{"formula": "AlTa2O6", "sg": "P4_2/mnm", "xc": "HSE06, on the structure from r²SCAN, of the electrons alone, at long wavelengths", "birefringence Δn calculated with HSE06": 0.819, "n (HSE06)": 2.428}
{"formula": "HgCdPCl", "sg": "Pmma", "xc": "HSE06, on the structure from r²SCAN+rVV10, of the electrons alone, at long wavelengths", "birefringence Δn calculated with HSE06": 0.112, "n (HSE06)": 2.257}
{"formula": "chalcopyrite CuGaS2", "xc": "HSE06, on the structure from r²SCAN, of the electrons alone, at long wavelengths", "birefringence Δn calculated with HSE06": 0.004, "n (HSE06)": 2.540, "experiment": "size of the birefringence 0.0057 (ne < no), refractive index 2.67 (chalcopyrite)"}
{"formula": "Ba2Bi2O5", "sg": "P2_1/c", "xc": "HSE06, on the structure from r²SCAN+rVV10, of the electrons alone, at long wavelengths", "birefringence Δn calculated with HSE06": 0.171, "n (HSE06)": 2.155}
{"formula": "Cu2SiS3", "sg": "Cmc2_1", "xc": "HSE06, on the structure from r²SCAN, of the electrons alone, at long wavelengths", "birefringence Δn calculated with HSE06": 0.096, "n (HSE06)": 2.579}
{"formula": "SnAs4O12", "sg": "Pbcn", "xc": "HSE06, on the structure from r²SCAN, of the electrons alone, at long wavelengths", "birefringence Δn calculated with HSE06": 0.081, "n (HSE06)": 1.732}
{"formula": "CsTa(PO4)2", "sg": "C2/m", "xc": "HSE06, on the structure from r²SCAN, of the electrons alone, at long wavelengths", "birefringence Δn calculated with HSE06": 0.072, "n (HSE06)": 1.634}
{"formula": "Ge4SeS3", "sg": "P-1", "xc": "HSE06, on the structure from r²SCAN+rVV10, of the electrons alone, at long wavelengths", "birefringence Δn calculated with HSE06": 0.130, "n (HSE06)": 3.282}